formula  theory  remark  ΔE_ads relative to the free atom, after incorporation into or rearrangement of the surface [eV]
isolated Ir adatom on Cu(110) under 1.5% biaxial tensile strain  r2SCAN+rVV10  this method missed its lab check on metal adatoms; one such structure, met by chance  -6.253
isolated Ru adatom on Co(0001) whose top layer contains Sb at a fraction of 1/4  RPBE  the same calculation in r2SCAN+rVV10 missed its lab check on metal adatoms; the added element's arrangement is assumed; one such structure, met by chance  -5.521
single tantalum adatom on the clean (001) face of tetragonal W2N isostructural with β-Mo2N  rev-vdW-DF2  the same calculation in r2SCAN+rVV10 missed its lab check on metal adatoms; the surface is metastable, as it has a lower form; one such structure, met by chance  -8.051
isolated Cu adatom on 2 ML of pseudomorphic Ag on Mo(110)  r2SCAN+rVV10  this method missed its lab check on metal adatoms; probably depends on the cell's size; the added element's arrangement is assumed; one such structure, met by chance  -3.016
lone Ru ad-atom directly on InAs(110), with no layer in between  r2SCAN+rVV10  this method missed its lab check on metal adatoms; functionals disagree on its spin; one such structure, met by chance  -4.089
single Ru adatom at a B step (with a triangular microfacet) of Ru(0001), with Ti in every third edge site  DFT (PBEsol)  the same calculation in r2SCAN+rVV10 missed its lab check on metal adatoms; functionals disagree on its spin; the added element's arrangement is assumed; one such structure, met by chance  -7.334
single Mo adatom on monolayer MoTe2  r2SCAN+rVV10  this method missed its lab check on metal adatoms; functionals disagree on its spin; one such structure, met by chance  -3.242
one Ta adatom on TiN(111) fully covered with NH at the bulk-continuation N sites  r2SCAN+rVV10  this method missed its lab check on metal adatoms; an idealized termination; one such structure, met by chance  -8.353